{"compound": "one O atom on free-standing pristine monolayer h-BN", "system": "where it lands", "method": "HSE06-D3(BJ) on r2SCAN+rVV10 geometries", "calculated band gap at Γ for a periodic sheet of 72 atoms [eV]": 4.94}
{"compound": "amorphous phase of In-Ga-Zn-O with 1:1:2 cation stoichiometry", "system": "Zn atom (bonded to 4 O; to 3 O without the defect; 3.60 Å from the defect) at interstitial H (charge -1; as H on metal; nearest metals Ga at 1.6 Å, Zn at 2.1 Å, Zn at 3.0 Å, In at 3.2 Å and Zn at 3.3 Å)", "method": "LAK on r2SCAN geometries", "remark": "such values missed their lab check; a learned potential made the glass; usually not the lowest form at this charge; includes a lasting rearrangement of the glass; the sign means little, as η is near 1", "zinc-67 quadrupolar coupling C_Q [MHz]": 23.0}